{"formula": "AlFeZr", "sg": "No. 63", "xc": "r2SCAN", "modulus of rigidity [GPa]": 79, "Young modulus [GPa]": 192}
{"formula": "Ni2NaO4(001) slab", "sg": "No. 10", "xc": "r²SCAN+U", "IP [eV]": 2.16}
{"formula": "La4K5Si4O16F", "sg": "No. 82", "xc": "HSE06", "computed smallest direct band-gap energy E_g,dir [eV]": 6.92}
{"formula": "NbLi7O6", "sg": "No. 1", "xc": "HSE06", "magnetic moment [μB per atom]": 0.00}
{"formula": "LuAgSn", "sg": "P-62m", "xc": "r2SCAN", "volume [Å³/atom]": 22.5}
{"formula": "Y2BC2", "sg": "No. 139", "xc": "r²SCAN+rVV10", "modulus of rigidity [GPa]": 42, "Young modulus [GPa]": 114}
{"formula": "V5As3", "sg": "No. 62", "xc": "r²SCAN+rVV10", "maximum magnetic moment on an individual atom [Bohr magnetons]": 1.80, "μ_0M_s [T]": 0.19, "unsigned degree of spin polarisation at E_F [%]": 72}
{"formula": "RhCd7Hg8Te8Se8", "sg": "No. 1", "xc": "r²SCAN+rVV10", "bulk elastic modulus [GPa]": 48}
{"formula": "FeNd3O6", "sg": "No. 36", "xc": "HSE06", "volume [Å³/atom]": 14.9}
{"formula": "α′-Ag3In", "sg": "Pm-3m", "case": "(111) surface", "xc": "r2SCAN", "specific surface energy [J/m²]": 0.74}
{"formula": "LuLiF4", "sg": "No. 88", "xc": "r2SCAN", "modulus of rigidity [GPa]": 36, "Young modulus [GPa]": 95}
{"formula": "PtRh23Nb8", "sg": "No. 123", "xc": "r2SCAN", "modulus of rigidity [GPa]": 159, "Young modulus [GPa]": 399}
{"formula": "YCu6In6", "sg": "Immm", "case": "(011) surface, sites: 1", "xc": "RPA, on RPBE's structures", "ΔE_ads of COOH at the RPA level [eV]": -0.45, "ΔE_ads of HCOO at the RPA level [eV]": -1.25, "E_ads(COOH) − E_ads(HCOO) (RPA) [eV]": 0.79}
{"formula": "Zn4Ni15Ge", "sg": "No. 123", "xc": "r2SCAN", "calculated density [g/cm³]": 9.14, "energy relative to competing phases [meV per atom]": 19, "cohesion energy [eV per atom]": 4.11, "density of states at the Fermi energy [per eV per atom]": 0.63}
{"formula": "Hg2MoO6Se", "sg": "No. 57", "xc": "r2SCAN", "calculated density [g/cm³]": 7.07, "energy relative to competing phases [meV per atom]": -4, "cohesion energy [eV per atom]": 3.82}
{"formula": "Nb3CuO8", "sg": "No. 14", "xc": "r²SCAN+rVV10", "calculated density [g/cm³]": 5.69, "energy relative to competing phases [meV per atom]": 15, "cohesion energy [eV per atom]": 6.53}